Formula  Symmetry  Case  Theory  Remark  Result
H-transfer step from adsorbed CHC(O)CHC(CH)O to the Ir(100) surface, CHC(O)CHC(CH)O* → CHC(O)CC(CH)O* + H*  -  -  r²SCAN+rVV10//rev-vdW-DF2  the same calculation in rev-vdW-DF2 missed its lab check; the barrier may be far too high, as the top wasn't joined to the reactant; no saddle, as the path falls straight to the products  activation energy along the proposed path, from the adsorbed reactant 0.65 eV
hydroxylated β-Ga$_{2}$O$_{3}$(010) surface with 5.8 terminal and 5.8 bridging OH groups per nm²  -  surface O atom (bonded to H, and to O of the adsorbate; 0.2 Å above the adsorbate-free surface's top heavy atom) beside reacted atomic O (turned into HO2 (with OH from the slab, on Ga)), coverage 0.73 per nm²  r²SCAN ΔSCF on r²SCAN+rVV10 geometries  its lab check passed, but had no case like this; other products may be lower  O 1s BE shift from the substrate line (initial-state part only) 1.96 eV
the reaction SiH3N(CH3)2* → SiH2N(CH3)2* + H* on Ni/Si-terminated NiSi(111) precovered with 1.9 acac per nm²  -  1.54 nm² cell, acac: acetylacetonate  optB88-vdW//rev-vdW-DF2  the same calculation in rev-vdW-DF2 missed its lab check on clean surfaces' barriers; an adsorbed state may be short-lived; the saddle has no imaginary mode on a rigid slab  barrier height from the adsorbed reactant to the transition state 0.36 eV
hafnium oxide (HfO$_{2}$)  Pca2$_{1}$  carbon substituting for oxygen neighboring carbon substituting for oxygen (C$_\text{O}$–C$_\text{O}$), charge +1, spin 1/2, on the O site with 4 Hf at a mean 2.18 Å and the O site with 4 Hf at a mean 2.18 Å, about C1 symmetry, nucleus: Hf with 6 O at 1.97 to 2.48 Å and 2 C at 2.27 to 2.29 Å, 2.27 Å from the atom with the most spin  DD-PBE0 on HSE06 geometries  hardly checked against measurements for such a metal; the electron may be partly the host's own; the orbital term is left out, and may be large; the isotropic part lacks core polarization  ¹⁷⁷Hf Fermi contact hyperfine interaction -19.6 MHz; axial part (A∥ − A$_{iso}$)/2 of the ¹⁷⁷Hf hyperfine tensor 6.01 MHz
theta-Al2O3  C2/m  interstitial H, charge -1, Cs symmetry, local vibrational mode: the highest of 3, an asymmetric Al-H-Al stretch  r²SCAN  -  ν$_{harm}$ 2064 cm^-1; harmonic LVM frequency ω after D-for-H substitution at the defect 1477 cm^-1
α-cristobalite SiO2(101) with 4.9 single silanols per nm²  -  Ta atom (in C6H20N4Ta; bonded to 4 N, and to O of the surface) of the adsorbed product of the step O-Ta(NMe2)4* + NH3 → O-Ta(NH2)(NMe2)3* + HNMe2 (earlier: Ta(NMe2)5 binds at O-H and loses NMe2 as HNMe2), coverage 0.61 per nm²  HSE06 ΔSCF on r²SCAN+rVV10 geometries  not checked against measurements; the product may have lower forms; less sure for a transition metal in a compound  ΔE$_{B}$(Ta 4f7/2) relative to Ta bonded to 5 N in gas-phase PDMAT 1.31 eV
reaction SiH$_{3}$N(CH$_{3}$)$_{2}$* → N(CH$_{3}$)$_{2}$* + SiH$_{3}$* on Si-terminated tetragonal MoSi$_{2}$(112) precovered with 8.1 CO per nm²  -  1.24 nm² cell  harmonic transition-state theory on RPBE//rev-vdW-DF2  the layer has a lower arrangement that the search missed; the surface itself rearranges; counts from the reactant's rearranged layer; the top may be too high, as its layer is in a higher form than the reactant's; may include a further rebuilding of the surface; may be too fast, as any rise to the separated fragments isn't counted  decadic logarithm of the reactive sticking coefficient at 300 °C in the absence of blocking by the layer -40.4
zinc-blende ZnSe  F-43m  Pt on Zn's site  HSE  -  max. stable charge state q 1 e
BiSbTe3  P2/m  O on Te's site, an ordered alloy, on the 2n site with 1 Sb + 2 Bi neighbours at a mean 3.04 Å, with the pure elements as reservoirs  HSE  an unsure finite-size correction; a lower state may be missing; not checked against measurements  ΔH$_{f}$ (E$_{F}$ = E$_{VBM}$ + E$_{g}$/2) -0.54 eV; ground-state defect charge for E$_{F}$ − E$_{V}$ = E$_{g}$/2 0.00 e; energy of formation for net charge 0 with the electron chemical potential at the VBM -0.54 eV
SiH$_{3}$SiH$_{2}$ on δ-Ni$_{2}$Si(100) in the b < a < c setting, Ni-terminated, precovered with CH$_{2}$CHCH$_{2}$ (2.9 nm⁻²)  -  1.05 nm² cell  optB88-vdW//rev-vdW-DF2  the same calculation in rev-vdW-DF2 missed its lab check on clean surfaces; the layer rearranges into a higher form than its reference, and a lower one may exist; an adsorbate has partly split; a bond is so stretched that an adsorbate may be little more than its pieces  adsorption energy penalty vs. the clean surface (positive = weaker binding) 1.07 eV
shorted metal-ferroelectric-metal structure of Pca2_1 HfO$_{2}$(111) with Ru(0001) as top and bottom electrodes  -  6 cation planes thick, hcp Ru strained to fit the film, abrupt single-domain model, polarization counted from cubic fluorite, with 1/2 O added and 1/2 H added for each outermost cation at its top interface, polarized toward the top interface  r²SCAN+rVV10  not checked against measurements  out-of-plane polarization at the film center normalized to the bulk value 110 %
reaction Zr(CH3O)(MeCp)2(CH3)* → Zr(MeCp)2(CH3)* + CH3O* on Si-terminated ZrSi2(021) (axes c < a < b)  -  -  RPBE//rev-vdW-DF2  this method puts whole depositions too far uphill  reaction energy at infinite separation of the adsorbed species 0.14 eV
Al(C$_{2}$H$_{5}$)$_{3}$* + NiCl$_{2}$* → Al(C$_{2}$H$_{5}$)$_{3}$Cl* + NiCl* on Ni$_{2}$Al$_{3}$(10$\bar{1}$1) (Al termination)  -  -  harmonic transition-state theory on rev-vdW-DF2  this method missed its lab check on barriers; a reactant or product has no intact minimum; further bonds break past the saddle  log10(k$_{rev}$/s⁻¹) at 300 °C, per site at unit coverages 6.6
defect complex of an oxygen vacancy and an added sulfur atom near the a-HfO$_{2}$/a-SiO$_{2}$ heterointerface  -  0.3 Å into the amorphous HfO2 from interface 1  HSE  one site in one model; the glass itself may hold the carrier; this method missed its lab check  0/-1 CTL referenced to the VBM of amorphous HfO$_{2}$ 5.14 eV; -1/-2 CTL referenced to the VBM of amorphous HfO$_{2}$ 5.43 eV
pristine Al(111)  -  ordered monolayer of the phosphonic acid C11H25O3P (R-PO(OH)2 → RPO3H* + ½ H2, R = undecyl), 4.84 molecules per nm², 1 per cell  optB88-vdW on rev-vdW-DF2 geometries  not checked against measurements; a thicker slab binds a little more weakly  energy change per molecule on reaction of the gas with the uncoated surface (negative if energy is released) -3.82 eV
polar orthorhombic ZrO$_{2}$ (space group 29) with a cation-site Sn fraction of 6.25%  -  (111) film at 0% biaxial strain, one quasi-random Zr30Sn2O64 cell, uniform polarization reversal through the tetragonal structure  GGA-PBEsol  the same calculation in r2SCAN+rVV10 missed its lab check; real films switch at far lower fields  intrinsic E$_{c}$ from the steepest slope of the path (forward) 10.2 MV/cm; backward-switching intrinsic E$_{c}$, from the steepest gradient of the energy–polarization path 9.9 MV/cm